* MgCrN2 [P63/mmc]: r2SCAN computed energy gap 0.34 eV
* Ta$_4$SeS [P4mm]: r²SCAN+D4 formation enthalpy -0.61 eV atom⁻¹
* Ni3Ga2Al [P-3m1]: r2SCAN average volume per atom 11.8 Å³/atom
* MgHf(BO$_3$)$_2$ [R$\bar{3}$]: HSE06 computed energy gap 6.80 eV
* Nb$_4$InBi [I4mm]: r²SCAN+rVV10 average volume per atom 21.5 Å³/atom
* Cs$_2$Zn$_2$ZrSe$_4$S [C2/m]: r2SCAN average volume per atom 29.2 Å³/atom
* KNa$_{10}$Al$_{11}$O$_{22}$ [Cm]: derived from HSE06, and from the study of self-trapping (r²SCAN, with the carrier's self-interaction removed), with any spin-orbit correction computed E$_g$ (incl. any SOC shift) − STH level depth 2.60 eV
* TlBa2F7 [P212121]: r2SCAN formation enthalpy -3.37 eV atom⁻¹
* KNa11Rh6F36 [P321]: r2SCAN average volume per atom 13.5 Å³/atom
* Ag$_4$Nb$_5$MoO$_{15}$F$_5$ [P1]: HSE06 computed energy gap 2.42 eV
* CsSe4S5 [P-1]: HSE06 computed minimum direct energy gap 1.74 eV
* HfTaNbC$_3$ [P3m1]: r2SCAN formation enthalpy -0.83 eV atom⁻¹
* Os$_3$Si$_4$P$_3$ [Im$\bar{3}$m]: r2SCAN net spin moment 0.00 Bohr magnetons per atom
* K$_2$Zn$_{13}$Se$_{14}$ [P$\bar{4}$m2]: r²SCAN+rVV10 shear elastic modulus 27 GPa, Young modulus 70 GPa
* Ba$_5$O$_4$Te [Cmcm]: r2SCAN bulk modulus 39 GPa
* LiBiAl$_6$V$_8$O$_{32}$ [R3]: r²SCAN+rVV10 formation enthalpy -2.54 eV atom⁻¹
* zinc-blende MgSe [F-43m]: HSE06 computed minimum direct energy gap 3.67 eV, bandgap calculated with spin–orbit coupling (SOC) 3.53 eV [experimental value: band gap = 4.05 eV (zinc blende, 300 K), band gap = 4.0 eV (zincblende)]
* Pr$_2$TbTaN$_4$ [C2/c]: PBEsol shear elastic modulus 116 GPa, Young modulus 286 GPa
* PbTaO2N [P31]: DD-r²SCANH with spin-orbit coupling computed energy gap 3.15 eV
* Lu3HfV4O12 [P21/m]: r²SCAN+U (remark: the magnetic order is undecided) net spin moment 0.25 Bohr magnetons per atom
* TlSe2 [I4/mcm]: r²SCAN+rVV10 average volume per atom 27.1 Å³/atom
* AgCd8 [I4/mmm], (211) surface: r2SCAN electron work function 4.10 eV
* Eu$_2$Mn$_5$Al$_{12}$ [R$\bar{3}$m]: r2SCAN elongation ratio of the Wulff shape 1, ECS flatness 1.07, largest {hkl} Wulff area fraction 38 %, ⟨γ⟩_Wulff 1.25 J/m², E$_{form}$ (5 nm NP) -0.151 eV atom⁻¹, sphericity Ψ of the equilibrium particle shape 0.96
* Cs$_2$ZrTe$_3$O$_{12}$ [P4$_3$32]: HSE06 computed energy gap 3.06 eV
* LuSc2SbO7 [Cmcm]: r2SCAN computed energy gap 4.19 eV
* ZrOs [Pm-3m], (210) surface: r2SCAN electron work function 3.84 eV
* AgCdAsS$_3$(001) slab [P4$_3$22]: r2SCAN E$_{surf}$ 0.18 J/m²
* In$_2$Ge$_2$O$_7$ [P2$_1$/c]: an optimally tuned hybrid with spin-orbit coupling computed energy gap 4.75 eV [experimental value: In2Ge2O7 (C2/m): band gap = 4.43 eV]
* RbSr$_2$NF$_2$ [P$\bar{3}$m1]: r²SCAN+rVV10 shear elastic modulus 31 GPa, Young modulus 77 GPa
* Cs$_2$Pd$_9$Pt$_4$Rh$_2$Te$_{30}$ [P$\bar{3}$]: r²SCAN+rVV10 computed energy gap 0.00 eV
* ErScNi [Pnma]: BEEF-vdW average volume per atom 20.8 Å³/atom
* HfCoSn [F$\bar{4}$3m]: r2SCAN net spin moment 0.00 Bohr magnetons per atom